Interstitial fluorine (F_i) in niobium nitride (NbN) in P-6m2, no. 187 (in equilibrium with F2 at 1 bar, compound phases excluded) was studied in r²SCAN+rVV10 on rescaled r²SCAN geometries (remark: not checked against measurements), where its log10 of the equilibrium concentration of dissolved F in atoms per host atom at 100 °C equals -10.5, its log10 of the equilibrium concentration of dissolved F in atoms per host atom at 400 °C equals -8.1 and its log10 of the equilibrium concentration of dissolved F in atoms per host atom at 800 °C equals -7.0.

Interstitial fluorine (F_i) in zirconium carbide (ZrC) in Fm-3m, no. 225 (F kicks out one C and occupies its site, F2 partial pressure of 1 bar, neglecting compound formation) was studied in r²SCAN+rVV10 on rescaled r²SCAN geometries (remark: not checked against measurements; beyond the dilute limit, so only a formal value), where its log10 of the equilibrium concentration of dissolved F in atoms per host atom at 100 °C equals 9.2, its log10 of the equilibrium concentration of dissolved F in atoms per host atom at 400 °C equals 3.7 and its log10 of the equilibrium concentration of dissolved F in atoms per host atom at 800 °C equals 1.3.

Interstitial fluorine (F_i) in palladium (Pd) in Fm-3m, no. 225 (in equilibrium with F2 at 1 bar, compound phases excluded) was studied in RPBE on rescaled r²SCAN geometries (remark: not checked against measurements; run without spin, though r2SCAN would give the crystal moments), where its log10 of the equilibrium concentration of dissolved F in atoms per host atom at 100 °C equals -22.7, its log10 of the equilibrium concentration of dissolved F in atoms per host atom at 400 °C equals -14.3 and its log10 of the equilibrium concentration of dissolved F in atoms per host atom at 800 °C equals -10.4.

The F–vacancy complex in gold (Au) in Fm-3m, no. 225 (equilibrium vacancies, 1 bar F2, compound formation excluded) was studied in r2SCAN meta-GGA (remark: not checked against measurements; it has a very soft mode at the vacancy, so its vibrations are rough; beyond the dilute limit, so only a formal value), where its log10 of the equilibrium concentration of dissolved F in atoms per host atom at 100 °C equals 12.8, its log10 of the equilibrium concentration of dissolved F in atoms per host atom at 400 °C equals 6.1 and its log10 of the equilibrium concentration of dissolved F in atoms per host atom at 800 °C equals 3.1.

Interstitial fluorine (F_i) in RuTi in Pm-3m, no. 221 (in equilibrium with F2 at 1 bar, compound phases excluded) was studied in RPBE on rescaled r²SCAN geometries (remark: not checked against measurements), where its log10 of the equilibrium concentration of dissolved F in atoms per host atom at 100 °C equals -19.6, its log10 of the equilibrium concentration of dissolved F in atoms per host atom at 400 °C equals -12.5 and its log10 of the equilibrium concentration of dissolved F in atoms per host atom at 800 °C equals -9.1.

Within r2SCAN meta-GGA, interstitial fluorine (F_i) in Ta5N6 in P6_3/mcm, no. 193 (in equilibrium with F2 at 1 bar, compound phases excluded) (remark: not checked against measurements; the real crystal is probably full of vacancies, unlike this ideal one; beyond the dilute limit, so only a formal value) is found to have a log10 of the equilibrium concentration of dissolved F in atoms per host atom at 100 °C of -0.7.